* reaction Cu(acac)2* → Cu(CH3C(O)CHC(CH2)O)(acac)* + H* on Al-terminated θ-CuAl2(001) precovered with 15.9 Al per nm², 1.83 nm² cell, acac: acetylacetonate: rev-vdW-DF2 (remark: this method missed its lab check on clean surfaces' barriers; a bond is so stretched that an adsorbate may be little more than its pieces; an adsorbed state may be short-lived; it may split as it lands) activation barrier relative to the adsorbed reactant 1.25 eV
* hydroxylated α-cristobalite SiO2(101) (single silanols, 4.9 OH/nm²), O atom (bonded to C and Sn; accepting an H bond from O; one of 4 alike) of intact adsorbed Sn(OMe)4, coverage 0.61 per nm²: r²SCAN ΔSCF on r²SCAN+rVV10 geometries (remark: its lab check passed, but had no case like this) O 1s binding energy (referenced to the vacuum level of the adsorbate-free surface, calibrated to one measured line) 536.91 eV, O 1s core-level shift with respect to the substrate line -1.06 eV, ΔBE_initial(O 1s) vs. substrate peak -0.60 eV, relaxation contribution to the O 1s chemical shift with respect to the substrate peak -0.46 eV